Calculated properties

MnFeRhSi in #216; PBEsol (remark: doubtful: the cell and its end members may not have kept one structure); ΔH_mix relative to MnFe2Si (Fm-3m) and MnRh2Si (Fm-3m) 43.47 meV per atom
RbKCd2As2 in #164; HSE06; average volume per atom 31.6 Å^3/atom
ZrFeNi4 in #216, nickel-site copper, 1 in every 16 substituted; SevenNet-0 (machine-learned potential); energy of substitution 0.37 eV
diplatinum silicide (Pt2Si) in #157, platinum-site zinc (4-fold site), 1 in every 18 substituted; SevenNet-l3i5 (machine-learned potential); energy of substitution 0.83 eV
(100)-oriented K4AgCl5 surface in #79, 4.8 Å slab; PBEsol; specific surface energy 0.18 J/m²
(100)-oriented CdZn4SSe4 surface in #119, 4.0 Å slab; HSE06; calculated direct band gap 3.044 eV
HfZrCN in #156, neutral hafnium-on-zirconium antisite (site 2 of 3), 36-atom simulation cell, with respect to the elemental phases; r2SCAN+SOC (remark: doubtful: it includes the strain energy of another functional's geometry); defect formation energy -0.06 eV
(100)-oriented Ag2AlBSe4 surface in #82, 11.5 Å slab; PBEsol; conduction band minimum below the vacuum level 4.80 eV
Ni2Al5 in #15; PBEsol; mean density of states in a window of roughly ±0.4 eV centred on E_F 0.300 states/eV per atom; isotropic shear modulus μ (Hill approximation) 53.25 GPa; Young's modulus (Voigt–Reuss–Hill average) 138.9 GPa; Poisson's ratio from the Hill-averaged bulk and shear moduli 0.304; longitudinal sound velocity v_l (polycrystalline) 6.693 km/s; speed of sound (shear waves, polycrystal) 3.549 km/s
(001)-oriented GdP5 surface in #11, 15.5 Å slab; PBEsol; conduction band minimum below the vacuum level 4.74 eV
Cd4HgSTe4 in R3m; PET-OMAD-S (machine-learned potential) (remark: without LO-TO splitting); highest optical phonon frequency at Γ 262 cm^-1
(11-20)-oriented CoPtNiAl surface in #160, 6.7 Å slab; PBEsol; specific surface energy 1.90 J/m²
Hf4CN3 in #123, neutral vacancy on the nitrogen sublattice (site 1 of 2), 32 atoms/cell; r²SCAN; mean density of states in a window of roughly ±0.4 eV centred on E_F 0.293 states/eV per atom
(100)-oriented KMnSb surface in #129, 11.4 Å slab; SCAN+rVV10 (remark: not the ground state); WF 2.88 eV
(110)-oriented TaMnRuGa surface in #216, 6.4 Å slab; PBEsol; mean distance to the closest neighbouring atom 2.544 angstrom; vertical distance between the film's topmost and bottommost nuclei 4.650 angstrom; shortest interatomic distance 2.487 angstrom
potassium cyanide (KCN) in #59, (001)-oriented surface, 5.3 Å slab; HSE06; valence band maximum below the vacuum level 7.38 eV